Computed values

| Formula | Space group | System | Functional | Result | experimental value |
|---|---|---|---|---|---|
| CrNiSe2 | P-3m1 | - | GGA-PBE | magnetic moment 0.54 μ_B/atom | - |
| lithium hydroxide (LiOH) | P2_1/m, No. 11 | - | PBE+D3(BJ) | lowest optical-branch frequency at the BZ center (negative for an imaginary mode) 191.8 cm⁻¹; average high-frequency dielectric constant 2.673; orientationally averaged refractive index in the long-wavelength limit 1.635 | LiOH (P4/nmm): refractive index 1.464 |
| zinc-blende aluminum phosphide | - | fixed GaP cell | GGA-PBEsol | incompressibility 93 GPa | unstrained AlP (F-43m): bulk modulus 95 GPa |
| ZrSnS4 | P2/m, No. 10 | under 2 GPa pressure | HSE | calculated direct band gap 1.141 eV | - |
| AgGaOS | Pmm2 | - | GGA-PBEsol | density of states within about 0.2 eV of the Fermi energy 0.122 states/eV per atom | - |
| IrCu2Al3 | Fmm2, No. 42 | - | GGA-PBEsol | V/N 13.6 Å³ per atom | - |
| Pd3Ge | Pm-3m, No. 221 | - | PET-OMat-S (machine-learned potential) | ΔHf -0.38 eV/atom | - |
| KNaMgF4 | I4mm, No. 107 | under biaxial strain of -3.6% in the (001) plane | GGA-PBEsol | strain energy Es 15.73 meV per atom; mean in-plane stress σ∥ (positive = tensile) -5.165 GPa | - |